Relaxed structures from a DFT study of these cases:
- Sn on Ga's site with added F near the interface of amorphous HfO2 on amorphous InGaZnO4
- Sn on Ga's site near the interface of amorphous HfO2 on amorphous InGaZnO4

They can include metastable forms and reference structures, such as a clean host or a free molecule. Learned potentials proposed many of the starting structures, and made any amorphous part.

A periodic cell (FGa19Hf40In20O160SnZn20), relaxed in r2SCAN:
261
Lattice="11 0 0 0 11 0 0 0 26.3517" pbc="T T T"
O 7.844 1.05 0.041
O 6.018 8.425 0.103
In 1.681 9.344 0.237
O 4.335 5.738 0.445
O 5.129 0.111 0.464
Ga 0.851 4.37 0.719
O 3.392 8.294 0.675
In 9.47 2.211 0.874
O 10.36 5.639 0.897
Zn 5.172 2.052 0.974
O 0.168 8.008 1.113
O 7.586 9.812 1.53
Zn 6.927 7.547 1.615
O 7.139 5.47 1.679
In 4.774 9.608 1.831
O 0.675 10.352 1.837
In 1.831 1.086 1.9
In 9.644 9.598 1.851
Zn 7.204 0.633 2.037
O 0.726 2.894 1.999
O 1.8 5.405 2
O 3.612 2.188 2.188
Ga 8.952 5.554 2.219
In 3.588 6.622 2.231
O 6.615 2.486 2.257
O 8.755 7.491 2.274
Ga 0.598 6.807 2.466
O 9.189 3.718 2.636
O 9.18 0.944 2.674
Zn 6.107 4.234 2.829
O 5.292 7.786 2.779
O 3.13 10.49 2.839
Zn 2.882 3.796 2.912
O 1.912 7.883 3.133
O 5.787 10.952 3.387
O 4.452 4.876 3.455
Ga 1.512 9.673 3.561
Zn 4.159 0.99 3.718
O 10.408 5.987 3.657
Zn 8.085 2.483 3.794
In 0.041 3.888 3.801
O 10.285 9.353 3.921
O 1.164 0.695 4.1
O 7.598 6.04 4.538
In 9.065 7.652 4.485
In 10.144 0.444 4.619
O 1.928 4.021 4.609
O 7.239 8.714 4.73
In 5.718 7.259 4.766
Ga 6.795 10.437 4.816
O 3.583 6.794 4.868
O 6.675 3.242 4.967
O 10.135 2.704 5.224
O 8.143 0.68 5.283
O 3.694 1.797 5.402
O 1.939 9.49 5.41
In 3.587 4.806 5.571
Ga 7.145 4.788 5.801
Ga 2.822 7.998 5.982
In 1.984 0.675 6.098
Zn 5.407 2.114 6.087
O 5.942 0.066 6.338
O 5.565 5.637 6.3
O 9.786 7.663 6.503
O 10.921 10.816 6.541
O 4.522 8.484 6.597
Zn 0.334 8.89 6.808
Ga 10.554 3.121 6.973
Ga 7.726 0.928 7.141
O 8.239 4.73 7.271
O 1.686 7.447 7.306
F 6.821 8.341 7.386
O 10.924 4.842 7.548
Ga 4.87 10.071 7.467
O 0.974 2.017 7.608
O 3.224 4.638 7.629
O 6.448 2.216 7.715
Zn 5.338 7.02 7.667
O 3.146 10.776 7.691
O 9.173 2.159 7.803
Sn 9.451 6.256 7.827
Zn 1.638 5.698 8.167
O 8.47 10.632 8.226
In 10.412 0.463 8.504
O 0.604 9.59 8.893
In 7.777 3.44 8.954
O 7.958 6.839 9.067
O 5.732 10.375 9.053
Zn 2.031 2.323 9.15
In 7.643 9.019 9.2
Ga 2.403 10.038 9.231
Ga 4.189 4.559 9.299
O 4.702 6.459 9.319
Zn 5.508 1.368 9.411
O 3.942 2.688 9.512
O 10.61 6.721 9.491
O 3.659 8.887 9.917
O 6.097 4.4 10.083
O 2.5 5.458 10.154
Ga 10.998 8.453 10.239
O 2.166 0.487 10.288
O 7.198 1.922 10.288
O 10.122 1.002 10.482
O 9.115 4.036 10.494
In 6.459 6.453 10.647
Ga 3.239 7.182 10.626
O 9.304 9.056 10.674
Ga 9.712 5.75 10.84
O 1.385 2.791 10.942
O 6.499 8.63 10.939
Ga 4.992 9.823 10.981
O 1.517 7.972 11.184
In 8.316 0.557 11.328
O 5.092 0.661 11.284
Zn 0.694 0.613 11.593
In 3.418 1.821 11.551
Zn 6.698 3.219 11.75
Ga 1.773 4.418 11.673
O 8.278 6.385 11.789
O 4.612 6.725 11.933
O 0.062 5.185 11.955
O 3.573 3.897 12.114
In 9.864 3.192 12.364
O 0.271 9.919 12.549
In 8.651 8.431 12.64
O 4.3 9.413 12.691
O 7.965 2.119 12.867
Ga 4.497 5.198 12.926
Ga 1.115 8.322 13.035
O 7.986 10.456 13.008
O 10.829 1.575 13.203
O 6.221 4.49 13.16
O 2.671 0.981 13.306
O 10.458 7.46 13.404
Zn 5.543 8.231 13.441
O 2.07 6.652 13.489
O 1.309 3.91 13.611
Zn 7.817 5.764 13.741
O 7.231 7.614 13.874
O 9.463 4.528 13.989
Zn 10.355 10.738 13.967
Hf 0.274 5.667 14.146
Zn 3.372 10.291 14.115
Hf 1.485 2.113 14.461
Hf 7.449 0.931 14.606
O 1.908 8.846 14.736
O 4.296 5.473 14.753
O 5.683 2.223 15.055
Hf 3.03 7.09 15.293
O 4.726 8.204 15.281
Hf 5.721 4.196 15.405
O 9.018 10.864 15.352
O 0.705 0.296 15.51
O 8.456 2.327 15.714
O 7.393 5.17 15.657
O 6.13 10.806 15.722
O 2.924 2.597 15.849
O 0.137 2.779 15.928
O 1.68 5.608 15.867
O 10.223 5.989 15.911
O 3.398 10.705 16.027
Hf 9.224 4.234 16.193
Hf 4.546 1.242 16.516
Hf 10.033 1.146 16.567
Hf 1.331 9.717 16.705
Hf 5.85 9.015 16.752
O 7.527 8.027 16.919
O 2.414 7.842 17.137
O 10.818 8.249 17.118
O 5.425 4.262 17.338
Hf 1.785 3.351 17.471
Hf 0.604 6.398 17.453
O 10.895 4.32 17.661
O 10.493 10.591 17.813
O 5.089 7.379 17.883
O 5.86 1.454 18.035
O 8.321 4.605 17.957
Hf 9.048 8.742 18.127
Hf 6.753 6.089 18.152
O 9.346 1.972 18.289
O 3.482 2.276 18.262
O 2.277 10.265 18.327
O 5.117 9.896 18.508
O 7.968 10.39 18.541
O 1.041 1.966 18.636
O 2.119 5.136 18.569
Hf 3.552 8.487 19
Hf 5.218 3.204 19.153
O 8.117 7.178 19.197
Hf 9.82 3.774 19.305
O 10.583 6.124 19.316
Hf 9.667 0.408 19.631
Hf 6.305 0.235 19.734
Hf 2.559 0.84 19.67
O 5.845 5.281 19.703
O 1.66 7.769 19.676
O 9.976 8.934 19.967
O 6.845 2.499 20.157
O 4.558 1.265 20.366
Hf 1.376 5.762 20.376
O 8.632 4.777 20.548
O 0.514 0.161 20.597
O 4.26 7.583 20.646
O 2.991 9.915 20.601
O 0.418 4.028 20.722
O 9.688 2.189 20.757
O 4.158 3.826 20.787
O 8.097 0.159 20.903
Hf 9.248 6.695 20.915
Hf 0.794 9.119 21.024
O 2.26 1.994 21.369
O 5.967 9.92 21.436
Hf 4.656 5.717 21.59
Hf 7.507 3.549 21.731
O 0.151 7.029 21.747
Hf 0.373 2.234 21.866
O 7.883 7.828 21.851
O 2.534 5.938 21.99
Hf 4.167 9.225 22.25
Hf 4.104 2.332 22.318
O 6.494 5.208 22.291
Hf 7.883 9.78 22.383
O 2.065 8.693 22.598
O 10.046 9.561 22.564
O 4.005 0.222 22.831
O 6.133 2.417 22.863
O 8.941 5.665 22.866
O 5.067 7.391 23.089
O 4.128 4.29 23.21
O 8.672 2.918 23.261
O 0.588 0.82 23.448
O 0.371 3.403 23.513
Hf 1.506 6.973 23.452
Hf 7.22 6.735 23.559
O 8.478 0.131 23.992
O 7.233 8.769 24.109
O 3.221 2.119 24.284
Hf 9.666 4.433 24.342
Hf 10.362 10.436 24.363
O 3.926 9.269 24.507
O 6.078 0.314 24.565
Hf 7.27 1.999 24.573
O 0.067 6.037 24.604
O 2.925 6.343 24.698
Hf 4.079 0.244 24.862
O 5.859 5.849 24.89
O 0.576 8.647 24.878
Hf 1.166 2.082 25.001
Hf 3.976 4.37 25.177
O 8.454 6.347 25.268
Hf 4.546 7.43 25.331
O 8.222 3.599 25.631
O 5.54 3.078 25.705
Hf 7.231 10.032 25.779
O 10.739 0.844 25.908
O 10.722 3.378 25.927
Hf 10.117 7.295 25.863
O 9.261 9.272 25.898
O 2.237 3.699 26.015
O 2.332 0.402 26.109
Zn 6.846 4.851 26.231

A periodic cell (FGa19Hf40In20O160SnZn20, charge +1, net moment 1 μB), relaxed in r2SCAN:
261
Lattice="11 0 0 0 11 0 0 0 26.3517" pbc="T T T"
O 7.853 1.03 0.082
O 6.033 8.408 0.111
In 1.701 9.32 0.235
O 4.375 5.711 0.424
O 5.163 0.109 0.475
Ga 0.86 4.344 0.707
O 3.42 8.277 0.659
O 10.342 5.572 0.795
In 9.518 2.17 0.879
Zn 5.162 2.055 0.98
O 0.181 7.959 1.123
O 7.585 9.815 1.549
Zn 6.894 7.417 1.553
O 7.141 5.389 1.657
In 4.827 9.574 1.81
In 9.68 9.59 1.826
In 1.859 1.062 1.906
O 0.742 10.297 1.868
Zn 7.204 0.627 2.023
O 0.731 2.86 1.992
O 1.812 5.389 1.978
Ga 8.979 5.484 2.124
O 3.623 2.188 2.216
In 3.609 6.606 2.165
O 8.716 7.447 2.195
O 6.578 2.438 2.322
Ga 0.646 6.801 2.49
O 9.184 3.651 2.599
O 9.19 0.89 2.66
O 5.316 7.755 2.783
O 3.21 10.478 2.837
Zn 2.914 3.804 2.935
Zn 6.135 4.225 2.909
O 1.98 7.854 3.134
O 5.854 10.9 3.396
O 4.465 4.934 3.494
O 10.384 5.92 3.526
Ga 1.655 9.646 3.591
Zn 4.22 0.969 3.72
Zn 8.116 2.444 3.818
In 0.041 3.86 3.783
O 10.185 9.319 3.895
O 1.185 0.619 4.106
In 8.996 7.59 4.368
O 7.519 5.976 4.492
In 10.152 0.38 4.602
O 1.925 4.038 4.601
In 5.675 7.182 4.766
Ga 6.811 10.385 4.863
O 6.702 3.21 4.99
O 3.579 6.852 5.038
O 7.209 8.637 5.023
O 10.152 2.691 5.224
O 8.144 0.672 5.27
O 3.672 1.761 5.388
O 2.056 9.47 5.455
In 3.538 4.839 5.616
Ga 7.143 4.764 5.827
In 1.965 0.647 6.118
Zn 5.354 2.146 6.089
O 10.077 7.268 6.103
Ga 2.933 8.046 6.232
O 5.926 0.094 6.338
O 5.55 5.565 6.338
O 10.903 10.754 6.522
Zn 0.264 8.808 6.732
O 4.727 8.445 6.806
Ga 10.57 3.173 6.973
Ga 7.701 1.056 7.094
O 8.193 4.837 7.337
O 1.707 7.531 7.488
Ga 4.853 10.144 7.499
O 0.943 1.997 7.617
O 3.143 4.591 7.647
O 10.865 4.877 7.608
O 6.388 2.28 7.72
Sn 9.382 6.431 7.735
Zn 5.592 6.919 7.744
O 3.134 10.777 7.725
O 9.147 2.245 7.769
F 9.52 8.58 8.099
Zn 1.577 5.687 8.169
O 8.334 10.842 8.296
In 10.362 0.461 8.471
O 7.414 7.146 8.568
In 7.77 3.472 8.962
O 0.613 9.709 8.972
O 5.732 10.394 9.075
Zn 1.998 2.334 9.171
In 7.652 9.157 9.229
Ga 4.139 4.58 9.296
O 4.575 6.479 9.301
Ga 2.385 10.073 9.292
Zn 5.498 1.419 9.425
O 3.93 2.705 9.539
O 10.338 6.697 9.522
O 6.091 4.486 10.034
O 3.623 8.924 9.994
Ga 10.882 8.467 10.132
O 2.424 5.452 10.159
O 2.201 0.538 10.337
O 7.146 1.972 10.312
O 10.095 1.046 10.458
O 8.977 4.009 10.634
In 6.347 6.547 10.608
Ga 3.148 7.189 10.583
O 9.247 9.139 10.719
Ga 9.653 5.699 10.912
O 1.357 2.814 10.96
O 6.48 8.678 10.963
Ga 4.978 9.837 10.984
O 1.395 7.939 11.109
In 8.305 0.606 11.339
O 5.076 0.673 11.274
Zn 0.66 0.624 11.559
In 3.408 1.865 11.582
Zn 6.789 3.338 11.742
Ga 1.746 4.439 11.69
O 8.189 6.475 11.671
O 4.547 6.795 11.935
O 0.025 5.183 11.979
O 3.553 3.942 12.12
In 9.878 3.183 12.434
In 8.614 8.479 12.642
O 0.276 9.947 12.552
O 4.351 9.523 12.741
O 7.97 2.148 12.883
Ga 4.484 5.249 12.914
Ga 1.064 8.322 12.98
O 7.897 10.491 13.003
O 6.211 4.55 13.15
O 10.851 1.563 13.213
O 2.713 1.026 13.35
O 10.406 7.476 13.394
O 2.028 6.681 13.459
Zn 5.539 8.271 13.451
O 1.273 3.929 13.627
Zn 7.785 5.791 13.745
O 7.216 7.625 13.873
O 9.413 4.574 13.991
Zn 10.395 10.735 13.997
Hf 0.243 5.699 14.157
Zn 3.323 10.315 14.154
Hf 1.488 2.135 14.479
Hf 7.435 0.942 14.602
O 4.27 5.505 14.74
O 1.888 8.869 14.712
O 5.675 2.244 15.051
Hf 3.003 7.123 15.271
O 4.717 8.228 15.263
O 9.017 10.876 15.333
Hf 5.684 4.216 15.404
O 0.713 0.313 15.527
O 8.453 2.34 15.713
O 7.356 5.193 15.68
O 6.121 10.824 15.732
O 1.656 5.653 15.844
O 2.924 2.625 15.866
O 0.128 2.785 15.936
O 10.199 6.005 15.922
O 3.392 10.715 16.065
Hf 9.197 4.248 16.199
Hf 4.548 1.259 16.524
Hf 10.021 1.156 16.565
Hf 1.322 9.728 16.72
Hf 5.84 9.033 16.754
O 7.519 8.052 16.917
O 2.411 7.861 17.125
O 10.813 8.258 17.122
O 5.394 4.255 17.333
Hf 1.78 3.35 17.491
Hf 0.599 6.408 17.451
O 10.891 4.33 17.654
O 10.486 10.6 17.815
O 5.078 7.389 17.864
O 5.863 1.46 18.043
O 8.308 4.607 17.96
Hf 6.752 6.096 18.134
Hf 9.044 8.752 18.129
O 9.342 1.981 18.29
O 3.478 2.267 18.275
O 2.258 10.264 18.349
O 5.118 9.901 18.519
O 2.118 5.143 18.558
O 7.97 10.403 18.555
O 1.034 1.977 18.666
Hf 3.55 8.492 18.998
Hf 5.223 3.208 19.154
O 8.115 7.179 19.186
Hf 9.827 3.779 19.302
O 10.586 6.122 19.316
Hf 9.666 0.422 19.635
Hf 6.312 0.239 19.744
Hf 2.56 0.842 19.681
O 5.836 5.291 19.684
O 1.664 7.767 19.673
O 9.977 8.919 19.971
O 6.845 2.503 20.172
O 4.563 1.264 20.378
Hf 1.383 5.76 20.372
O 8.63 4.782 20.532
O 0.506 0.162 20.609
O 4.268 7.587 20.639
O 2.994 9.915 20.608
O 0.424 4.029 20.724
O 9.682 2.204 20.76
O 4.155 3.825 20.779
O 8.106 0.161 20.92
Hf 9.255 6.694 20.9
Hf 0.797 9.116 21.021
O 2.265 1.987 21.387
O 5.977 9.915 21.441
Hf 4.669 5.713 21.569
Hf 7.544 3.544 21.734
O 0.158 7.024 21.744
Hf 0.374 2.237 21.869
O 7.894 7.82 21.853
O 2.548 5.936 21.982
Hf 4.174 9.221 22.242
Hf 4.118 2.329 22.31
O 6.502 5.197 22.273
Hf 7.891 9.769 22.386
O 2.067 8.691 22.6
O 10.046 9.55 22.575
O 4.016 0.221 22.835
O 6.159 2.419 22.881
O 8.945 5.624 22.856
O 5.071 7.382 23.083
O 4.139 4.281 23.196
O 8.71 2.888 23.261
Hf 1.519 6.962 23.437
O 0.59 0.809 23.455
O 0.401 3.396 23.516
Hf 7.239 6.711 23.547
O 8.489 0.119 24.025
O 7.239 8.755 24.114
O 3.247 2.12 24.292
Hf 9.686 4.417 24.347
Hf 10.384 10.416 24.369
O 3.949 9.263 24.504
O 6.098 0.301 24.568
Hf 7.3 1.98 24.558
O 0.077 6.031 24.577
O 2.937 6.331 24.7
Hf 4.1 0.238 24.859
O 5.876 5.834 24.871
O 0.586 8.64 24.888
Hf 1.188 2.056 24.999
Hf 3.973 4.348 25.156
O 8.463 6.348 25.248
Hf 4.564 7.413 25.289
O 8.233 3.575 25.62
O 5.547 3.07 25.719
Hf 7.244 10.015 25.77
O 10.773 0.797 25.934
O 10.742 3.326 25.913
Hf 10.128 7.271 25.854
O 9.272 9.263 25.926
O 2.249 3.683 26.014
O 2.363 0.388 26.117
Zn 6.804 4.774 26.212

A periodic cell (FGa19Hf40In20O160SnZn20, charge +2), relaxed in r2SCAN:
261
Lattice="11 0 0 0 11 0 0 0 26.3517" pbc="T T T"
O 7.847 1.026 0.086
O 6.034 8.404 0.107
In 1.701 9.316 0.239
O 4.388 5.713 0.419
O 5.163 0.11 0.468
Ga 0.862 4.346 0.705
O 3.424 8.271 0.655
O 10.337 5.567 0.788
In 9.513 2.173 0.884
Zn 5.168 2.058 0.982
O 0.181 7.956 1.121
Zn 6.91 7.444 1.566
O 7.579 9.807 1.553
O 7.142 5.393 1.663
In 4.825 9.577 1.81
In 9.683 9.596 1.828
In 1.86 1.063 1.909
O 0.746 10.298 1.865
Zn 7.207 0.624 2.026
O 0.742 2.869 1.994
O 1.824 5.398 1.962
Ga 8.984 5.481 2.127
O 3.629 2.187 2.211
In 3.62 6.608 2.182
O 8.726 7.444 2.194
O 6.596 2.439 2.315
Ga 0.655 6.802 2.489
O 9.187 3.646 2.603
O 9.194 0.877 2.653
O 5.325 7.762 2.785
O 3.212 10.481 2.836
Zn 2.914 3.802 2.93
Zn 6.149 4.222 2.928
O 1.986 7.86 3.127
O 5.857 10.909 3.39
O 4.469 4.928 3.484
O 10.392 5.917 3.521
Ga 1.656 9.648 3.593
Zn 4.218 0.971 3.723
Zn 8.132 2.442 3.838
In 0.045 3.859 3.788
O 10.195 9.315 3.893
O 1.185 0.621 4.105
In 9.006 7.588 4.373
O 7.522 5.978 4.491
In 10.155 0.373 4.606
O 1.931 4.046 4.595
In 5.682 7.194 4.774
Ga 6.814 10.39 4.86
O 6.695 3.217 4.984
O 3.584 6.853 5.022
O 7.219 8.644 5.016
O 10.145 2.691 5.222
O 8.145 0.681 5.265
O 3.671 1.764 5.387
O 2.063 9.473 5.452
In 3.542 4.843 5.616
Ga 7.143 4.769 5.828
In 1.968 0.645 6.12
Zn 5.351 2.147 6.092
O 10.083 7.261 6.106
Ga 2.936 8.043 6.222
O 5.929 0.093 6.337
O 5.55 5.571 6.336
O 10.905 10.749 6.522
Zn 0.268 8.804 6.743
O 4.733 8.441 6.798
Ga 10.566 3.171 6.975
Ga 7.7 1.051 7.096
O 8.191 4.835 7.339
O 1.716 7.526 7.482
Ga 4.854 10.14 7.495
O 0.94 1.994 7.614
O 3.148 4.593 7.648
O 10.863 4.873 7.614
O 6.382 2.275 7.725
Sn 9.383 6.428 7.739
Zn 5.586 6.916 7.749
O 3.138 10.775 7.725
O 9.142 2.243 7.768
F 9.513 8.576 8.097
Zn 1.577 5.684 8.164
O 8.333 10.841 8.299
In 10.363 0.458 8.47
O 7.41 7.14 8.576
In 7.771 3.471 8.963
O 0.611 9.701 8.967
O 5.734 10.386 9.074
Zn 1.996 2.33 9.168
In 7.654 9.153 9.23
Ga 4.137 4.577 9.3
O 4.576 6.477 9.311
Ga 2.383 10.071 9.289
Zn 5.5 1.42 9.424
O 3.928 2.701 9.537
O 10.335 6.698 9.527
O 6.09 4.48 10.041
O 3.621 8.922 9.996
Ga 10.881 8.467 10.137
O 2.423 5.453 10.162
O 2.196 0.535 10.335
O 7.146 1.967 10.313
O 10.098 1.05 10.456
O 8.963 4.013 10.643
In 6.351 6.542 10.605
Ga 3.146 7.188 10.585
O 9.246 9.143 10.721
Ga 9.648 5.701 10.917
O 1.363 2.812 10.96
O 6.479 8.675 10.972
Ga 4.979 9.837 10.971
O 1.394 7.94 11.114
In 8.312 0.602 11.337
O 5.069 0.673 11.257
Zn 0.658 0.623 11.559
In 3.403 1.866 11.58
Zn 6.794 3.344 11.741
Ga 1.744 4.439 11.69
O 8.186 6.478 11.682
O 4.552 6.804 11.948
O 0.019 5.178 11.983
O 3.556 3.944 12.115
In 9.87 3.185 12.438
In 8.612 8.481 12.645
O 0.274 9.949 12.556
O 4.369 9.545 12.743
O 7.966 2.149 12.883
Ga 4.485 5.246 12.914
Ga 1.058 8.323 12.983
O 7.907 10.495 13.007
O 10.846 1.565 13.214
O 6.215 4.554 13.159
O 2.711 1.025 13.35
O 10.402 7.476 13.398
Zn 5.53 8.256 13.42
O 2.024 6.682 13.465
O 1.276 3.932 13.627
Zn 7.785 5.8 13.752
O 7.209 7.635 13.885
O 9.407 4.576 14
Zn 10.386 10.736 13.997
Zn 3.312 10.311 14.147
Hf 0.239 5.699 14.158
Hf 1.483 2.136 14.472
Hf 7.437 0.947 14.6
O 4.266 5.497 14.742
O 1.889 8.87 14.713
O 5.674 2.245 15.048
O 4.724 8.217 15.242
Hf 3.001 7.114 15.27
O 9.015 10.88 15.34
Hf 5.688 4.217 15.4
O 0.712 0.314 15.53
O 8.451 2.345 15.717
O 7.354 5.206 15.698
O 6.119 10.829 15.733
O 1.656 5.647 15.849
O 2.921 2.619 15.863
O 0.127 2.789 15.935
O 10.199 6.008 15.927
O 3.399 10.704 16.062
Hf 9.198 4.25 16.201
Hf 4.538 1.26 16.509
Hf 10.021 1.159 16.567
Hf 5.836 9.036 16.736
Hf 1.318 9.727 16.716
O 7.513 8.055 16.922
O 2.408 7.86 17.124
O 10.811 8.261 17.125
O 5.393 4.253 17.331
Hf 1.779 3.357 17.482
Hf 0.598 6.41 17.453
O 10.891 4.332 17.655
O 5.063 7.392 17.844
O 10.481 10.603 17.823
O 5.845 1.448 18.045
O 8.309 4.611 17.969
Hf 6.767 6.096 18.119
Hf 9.045 8.759 18.13
O 9.347 1.99 18.294
O 3.477 2.268 18.272
O 2.262 10.264 18.345
O 5.127 9.889 18.52
O 2.118 5.144 18.559
O 7.97 10.411 18.564
O 1.036 1.982 18.662
Hf 3.538 8.494 18.993
Hf 5.22 3.214 19.147
O 8.117 7.179 19.181
Hf 9.831 3.788 19.308
O 10.586 6.113 19.319
Hf 9.659 0.433 19.636
Hf 2.553 0.844 19.677
O 5.838 5.298 19.677
O 1.659 7.766 19.672
Hf 6.312 0.233 19.751
O 9.972 8.901 19.977
O 6.841 2.497 20.162
O 4.558 1.258 20.376
Hf 1.386 5.757 20.374
O 8.629 4.787 20.543
O 0.498 0.163 20.607
O 4.27 7.59 20.634
O 2.987 9.914 20.606
O 0.428 4.026 20.727
O 9.671 2.213 20.769
O 4.154 3.826 20.77
O 8.102 0.165 20.928
Hf 9.258 6.705 20.897
Hf 0.794 9.116 21.022
O 2.263 1.985 21.387
O 5.972 9.915 21.442
Hf 4.674 5.712 21.559
Hf 7.547 3.527 21.728
O 0.161 7.024 21.745
Hf 0.371 2.236 21.872
O 7.886 7.821 21.852
O 2.554 5.939 21.982
Hf 4.168 9.217 22.237
Hf 4.117 2.327 22.303
O 6.505 5.188 22.276
Hf 7.896 9.772 22.393
O 2.066 8.691 22.6
O 10.04 9.548 22.578
O 4.02 0.22 22.827
O 6.157 2.414 22.878
O 8.951 5.635 22.859
O 5.071 7.371 23.08
O 4.139 4.279 23.185
O 8.704 2.893 23.269
Hf 1.517 6.96 23.437
O 0.591 0.806 23.457
O 0.397 3.393 23.519
Hf 7.242 6.713 23.54
O 8.487 0.117 24.032
O 7.235 8.753 24.113
O 3.252 2.118 24.287
Hf 9.685 4.415 24.356
Hf 10.385 10.414 24.374
O 3.949 9.262 24.495
O 6.095 0.302 24.568
Hf 7.292 1.986 24.563
O 0.074 6.031 24.578
O 2.938 6.325 24.703
Hf 4.097 0.237 24.859
O 5.861 5.826 24.866
O 0.585 8.638 24.889
Hf 1.185 2.052 25.003
Hf 3.97 4.341 25.142
O 8.454 6.346 25.246
Hf 4.559 7.42 25.288
O 8.229 3.578 25.63
O 5.55 3.073 25.716
Hf 7.244 10.013 25.769
O 10.769 0.796 25.936
O 10.741 3.322 25.916
Hf 10.125 7.27 25.858
O 9.269 9.261 25.93
O 2.249 3.682 26.006
O 2.362 0.386 26.112
Zn 6.801 4.785 26.221
